[transition-state theory on r2SCAN+rVV10] amorphous HfO2 with 6.7 OH per nm², reaction Hf(NMe2)4 → HfC8H24N4(H)* (in which the surface's O-H bond parts, with what it took from the surface in brackets; Hf(NMe2)4 = tetrakis(dimethylamido)hafnium) at a full inhibitor layer of isopropanol (bound by iPrOH + OH* → C3H7O* + H2O; 5.0 per nm²), 1.19 nm² cell, gas at 10 Pa (remark: not checked against measurements; one patch of a glass that a learned potential made; with estimated vibrations): Arrhenius activation energy of the reaction from the adsorbed state (250 °C) = 2.04 eV, log10 of the prefactor of the reaction from the adsorbed state in s⁻¹ (250 °C) = 9.9, log10 of the rate constant of the reaction from the adsorbed state in s⁻¹ (250 °C) = -9.7, log10 of the forward rate per site in s⁻¹, ignoring the reverse reaction (250 °C) = -18.7